DFT results

At the r²SCAN+rVV10 level, the band of the antisymmetric N-C stretch of CH3 bonded to N (mixed with the rock of CH3 bonded to N; 3 modes per cell) at the reacting site after the step Zr-O-H* + Hf(NMe2)4 → Zr-O-Hf(NMe2)3* + HNMe2 (earlier: ZrCl4 binds at O-H and loses Cl as HCl, then H2O replaces the grafted group's Cl with OH, releasing HCl (three times)) on (101)-oriented alpha-cristobalite SiO2 with 4.9 Q3 Si-OH surface sites per nm² (A_cell = 1.6 nm²) (remark: such values missed their lab check in r2SCAN+rVV10; the product may have lower forms) shows a harmonic band position averaged over modes with intensities as weights of 1161 cm-1.